First-principles data

[r²SCAN] tetragonal Ru₃TaGe₂(110) [P4/mmm], 8.5 Å slab: electronic DOS in a window of about ±0.2 eV centered on the Fermi energy = 0.376 states/eV per atom